Computed values

Task: estimate the DFT-PBEsol result for the neutral N interstitial in Al1 S8 Ta4 (I-4m2, #119) (26-atom cell, from the pure elements).
Answer: defect formation energy 1.72 eV

Q: What does DFT (r2SCAN) give for Hf3 Mo2 Pd1 (Cmmm, #65)?
A: The DOS near E$_{F}$ (about ±0.2 eV) is 0.953 states/eV per atom.

Task: estimate the PBEsol+DMFT result for S5 Te3 V2 W2 (Pm, #6).
Answer: largest persistent d-electron local moment in the paramagnet 0.442 Bohr magnetons and maximum equal-time d-shell moment 1.884 Bohr magnetons

Task: estimate the HSE03 result for a (010) slab of C3 Mg2 (C2/m, #12) (7.0 Å film).
Answer: ionization potential (IP) 4.41 eV

Task: estimate the MS1 result for Nb1 Ni1 Sn1 (F-43m, #216).
Answer: DOS near E$_{F}$ (about ±0.4 eV) 1.057 states/eV per atom

Q: What does r2SCAN+rVV10 give for Ir substituting for Pb in galena (PbS) (Fm-3m) (6.25% Ir) (remark: doubtful)?
A: The total spin magnetic moment of the cell is 0.999 Bohr magnetons and the largest local spin magnetic moment μ$_{spin}$ is 0.294 Bohr magnetons.

Q: What does MACE-MPA-0 (machine-learned potential) give for a Mg-for-Ag substitution in Ag2 Sc1 Sr1 (P4/mmm, #123) (1 in 16)?
A: The ΔE$_{sub}$ is 0.61 eV.

Task: estimate the PET-OMAD-S (machine-learned potential) result for a neutral H interstitial in SrPd4Bi2 (I4/mcm) (28-atom cell, from the pure elements).
Answer: defect formation energy 0.30 eV

Q: What does HISS give for a neutral H interstitial in La2Ir4ZnGe3 (P-4m2) (30-atom cell)?
A: The DOS near E$_{F}$ (about ±0.4 eV) is 0.399 states/eV per atom.

Task: estimate the DFT (LDA) result for an Ag-for-Ni substitution (8-fold site) in As2 Ni3 Sb2 (P2$_{1}$/c, #14) (1 in 12).
Answer: DOS near E$_{F}$ (about ±0.4 eV) 0.533 states/eV per atom

Task: estimate the r2SCAN+rVV10 result for a Cd-for-Al substitution (site 2 of 3) in Al3 As1 P2 (Cmc2$_{1}$, #36) (1 in 36).
Answer: theoretical largest E$_{g}$ near the Fermi energy 1.938 eV and theoretical ε(lowest unoccupied) − ε(highest occupied) 0.000 eV

Task: estimate the r2SCAN+SOC result for B1 Ru1 Ta1 (Pmma, #51).
Answer: DOS near E$_{F}$ (about ±0.4 eV) 0.489 states/eV per atom

Q: What does r2SCAN+D3(BJ) give for P substituting for Se (site 1 of 2) in Mo2S3Se (R3m) (1 in 6)?
A: The a is 3.208 angstrom, the c is 73.60 angstrom, the average distance from the dopant site to its 3 nearest neighbors is 2.399 angstrom and the relative change in volume per atom is -1.308 %.

Task: estimate the DFT-PBEsol result for Al1 As5 B4 In1 Sb1 (Cm, #8).
Answer: density ρ 5.332 g/cm³, average nearest-neighbor distance ⟨d$_{NN}$⟩ 2.167 angstrom, a 13.45 angstrom, b 3.554 angstrom, c 9.209 angstrom and β (conventional cell) 105.3 degrees

Task: estimate the rev-vdW-DF2 result for a Ca-for-Y substitution (5-fold site) in Ir3 Y5 (Cc, #9) (1 in 20) (remark: doubtful: it includes the strain energy of another functional's geometry).
Answer: ΔE$_{sub}$ 0.52 eV

Q: What does r2SCAN+rVV10 give for a (10-10) slab of Pd2 Y3 Zn1 (P-3m1, #164) (8.5 Å film)?
A: The DOS near E$_{F}$ (about ±0.2 eV) is 0.642 states/eV per atom.

Task: estimate the hybrid DFT (HSE06) result for a Hg-for-Zn substitution in stannite CuZn$_{2}$InS$_{4}$ (I-42m, #121) (1 in 8).
Answer: theoretical largest E$_{g}$ near the Fermi energy 1.849 eV and theoretical ε(lowest unoccupied) − ε(highest occupied) 1.849 eV

Q: What does DFT (r2SCAN) give for Co4InO8 (F-43m)?
A: The average volume per atom is 10.4 Å^3/atom.

Q: What does hybrid DFT (HSE06) give for a (11-20) slab of Cl6 Mn1 Tl1 V1 (P312, #149) (6.3 Å film)?
A: The ionization potential (IP) is 7.66 eV.

Q: What does DFT (LDA) give for a (100) slab of Br4 Ca1 Rb2 (C2/m, #12) (12.2 Å film)?
A: The ionization potential (IP) is 6.09 eV.

Task: estimate the r2SCAN+SOC result for Ca2Rh3NiGa4 (P-4m2).
Answer: DOS near E$_{F}$ (about ±0.4 eV) 0.378 states/eV per atom

Task: estimate the DFT (r2SCAN) result for a (010) slab of Al1 Ni5 (Pmmn, #59) (11.1 Å film).
Answer: net spin moment 0.41 μ_B/atom

Task: estimate the DFT-PBEsol result for a Co-for-Pt substitution in pyrite-type PtP$_{2}$ (Pa-3, #205) (1 in 8).
Answer: ΔE$_{sub}$ 0.94 eV

Task: estimate the DFT (r2SCAN) result for a Mg-for-Ag substitution (next to 10 Ag and 2 Al) in Ag2 Al1 (P2/m, #10) (1 in 16).
Answer: ΔE$_{sub}$ -0.32 eV

Task: estimate the DFT (r2SCAN) result for Pb substituting for Ge (site 1 of 2) in La8Ge5Te (I-4) (1 in 10).
Answer: a 9.487 angstrom, c 9.440 angstrom, average distance from the dopant site to its 8 nearest neighbors 3.345 angstrom and relative change in volume per atom 1.492 %

Task: estimate the hybrid DFT (HSE06) result for a La-for-Ba substitution in Ag1 Ba1 Ga1 Mg2 (I4mm, #107) (1 in 5).
Answer: DOS near E$_{F}$ (about ±0.4 eV) 0.547 states/eV per atom

Task: estimate the DFT (r2SCAN) result for a Ni-for-Cr substitution (site 1 of 2) in Cr2 O6 Sc1 V1 (R3, #146) (1 in 8).
Answer: a 5.070 angstrom, c 13.75 angstrom, average distance from the dopant site to its 6 nearest neighbors 2.057 angstrom and relative change in volume per atom 0.014 %

Task: estimate the DFT-PBEsol result for Ga substituting for Si (site 2 of 5) in GeSi7 (Pmm2) (1 in 28).
Answer: theoretical ε(lowest unoccupied) − ε(highest occupied) 0.000 eV

Q: What does hybrid DFT (HSE06) give for a Ta-for-Cu substitution in Cu2 La2 O5 (Pbam, #55) (1 in 8)?
A: The ΔE$_{sub}$ is -7.17 eV.

Q: What does SCAN+rVV10 give for W substituting for Hf in HfTiGa2 (P4/mmm) (1 in 8)?
A: The DOS near E$_{F}$ (about ±0.4 eV) is 0.566 states/eV per atom.

Q: What does DFT-PBEsol give for Li4Sr4As3P (Pm)?
A: The longitudinal acoustic velocity (polycrystalline average) is 4.607 km s⁻¹, the shear sound speed (polycrystalline) is 2.793 km s⁻¹ and the Debye temperature derived from elastic moduli is 327.1 K.

Q: What does HISS give for the (100) surface of ZrAu2Al2 (P4/nmm) (4.1 Å film)?
A: The theoretical bandgap energy is 0.00 eV.